First-principles data

Si (Fd-3m), Ge on Si's site at the perfect screw dislocation, Burgers vector 1/2⟨110⟩, line along ⟨110⟩, core structure: glide set, reconstructed with a double period, one defect per 15.4 Å of line | dielectric-dependent r2SCAN hybrid on r2SCAN geometries (remark: the same calculation in r2SCAN missed its lab check) | binding energy to the dislocation (positive if they attract, charge 0) 0.06 eV
bilayer of GaSe-type GaInS2 (S-Ga-In-S from the bottom) on GaSe-type GaInS2 (S-In-Ga-S from the bottom) in AbbA AccA stacking, registry given bottom first, anions in caps | optB86b-vdW (remark: not checked against measurements) | energy relative to AbbA BaaB stacking 75.38 meV per unit cell | interlayer spacing between the facing atomic planes 3.734 Å
α-cristobalite SiO2(101) with 4.9 single silanols per nm², band of the O-H stretch of OH bonded to Si (2 modes per cell) at the reacting site before the step O-SiMe3* + AlCl3 → O-AlCl2* + SiMe3Cl (earlier: SiMe3(NMe2) binds at O-H and loses NMe2 as HNMe2), 1.6 nm² cell | rev-vdW-DF2 | mean length of the stretching bonds 0.975 Å
reaction Cu(acac)2* + H* → Cu(acac)* + Hacac* on Al/Cu-terminated θ-CuAl2(101), Hacac: acetylacetone (enol), acac: acetylacetonate | harmonic transition-state theory on r2SCAN+rVV10//rev-vdW-DF2 (remark: the same calculation in rev-vdW-DF2 missed its lab check on barriers; the path may rise further; the barrier may be far too high, as the path may not begin at the reactant's lowest pose; only an estimate, as no saddle converged) | log10 of the forward rate constant in s⁻¹ (200 °C, per site at unit coverages) -2.5 | log10 of the forward rate constant in s⁻¹ (300 °C, per site at unit coverages) 0.2 | log10 of the forward rate constant in s⁻¹ (400 °C, per site at unit coverages) 2.1 | log10 of the backward rate constant in s⁻¹ (300 °C, per site at unit coverages) 7.4
lone zinc atom on a free-standing one-layer 1H-WS2 membrane with a small pore of two neighbouring missing S columns, at the relaxed adatom position | r2SCAN+rVV10 | shortest Zn-S distance 2.54 Å
beta-Ga2O3 (C2/m), Zn on Ga's site next to interstitial Ga, charge +2, on the Ga site with 4 O at 1.84 to 1.87 Å, atom: O with 3 Ga at 1.87 to 2.18 Å and 1 Zn at 2.00 Å, 2.0 Å from the defect | HSE06 ΔSCF on r2SCAN geometries (remark: such values missed their lab check) | core-level O 1s binding-energy shift (relative to the same site in the perfect crystal) 0.93 eV | core-level O 1s binding-energy shift (relative to the mean over O's sites in the perfect crystal) 0.70 eV
Ti(NMe2)4 adsorbed on bare rutile SnO2(110), coverage 0.78 per nm², reacted: split into TiC6H18N3 (on O and Sn) and C2H6N (on O), 1 Ti-N and 1 C-H bonds opened and 1 N-H bond formed | r2SCAN+rVV10 (remark: not checked against measurements; electrons probably enter the slab's conduction band, so it's sensitive to the cell and method; depends on the slab's thickness; other products may be lower) | reactive adsorption energy from the gas (negative if exothermic) -3.58 eV
a free-standing (110) film of 6 cation layers cut from rutile (P42/mnm) TiO2, 2×1 cell, bare, doped with 2 In for Ti and 1 O vacancy per 38 Å² cell, dopants in the second cation layer | r2SCAN+rVV10 (remark: not checked against measurements; the k-mesh can miss a band edge) | ionisation energy (face near the dopants) 7.24 eV | ionisation energy (far face) 7.58 eV | electron affinity (face near the dopants) 4.93 eV | electron affinity (far face) 5.28 eV | computed band gap (counting any surface states) 2.3 eV
rs-ZnO with 16.7 cation% Li and 16.7 cation% Ga, stress-free, Zn32Li8Ga8O48 SQS supercell, one configuration | HSE06 on r2SCAN+rVV10 geometries (remark: not checked against measurements) | highest filled level relative to the wurtzite phase's (aligned at the anions) -0.34 eV | lowest empty level relative to the wurtzite phase's (aligned at the anions) 0.50 eV
hydrogenated amorphous carbon (a-C:H, 36 at.% H, C96H54 cell), reaction C-C + HBr → C-Br + H-C of one molecule with one C-C bond, at one 1.58 Å bond picked for a low transition state, with the attacked C bonded to 1 H and 2 C, and the leaving C to 4 C at angles of 91°, 113° and 133° to the bond | rev-vdW-DF2 on r2SCAN+rVV10 geometries (remark: not checked against measurements; the glass is a bond-switching model) | energy of the molecule beside the bond before it reacts (relative to the free gas and the empty glass) -0.50 eV
gas-phase conversion of IrCl(CO)3 to Ir(SiHCl2)(CO)3 via silylation by SiH2Cl2 with release of HCl | PW6B95-D3(BJ)//ωB97X-D3(BJ) (remark: not checked against measurements) | transition-state enthalpy at 298 K (relative to the separated reactants, singlet path, step 1 of 2) 20.1 kJ/mol
the reaction BH2OC(CF3)(CHC(CF3)(O))* → BHOC(CF3)(CHC(CF3)(O))* + H* on Ir(211) | harmonic transition-state theory on RPBE//rev-vdW-DF2 (remark: the barrier may be far too high, as the path may not begin at the reactant's lowest pose) | log10 of the backward rate constant in s⁻¹ (300 °C, per site at unit coverages) 1.5 | log10 of the reaction probability per collision from the gas (300 °C) -2.8